Crystal, Case, Functional, Remark, ¹⁷O quadrupolar coupling constant C_Q [MHz]
amorphous InGaZnO4 (cooled at 270 K/ps), "O atom (bonded to 3 In at 2.06 to 2.12 Å), defect-free, quenched sample 6", LAK on r2SCAN geometries, such values missed their lab check; a learned potential made the glass, 3.69